Simulation summary

When ordered Ta0.5Nb0.5ReSi4 [P-1] is calculated with DFT-LDA (remark: doubtful: it includes the strain energy of another functional's geometry), the mixing enthalpy with respect to C2/m NbReSi4 and C2/m TaReSi4 is -0.208 meV per atom.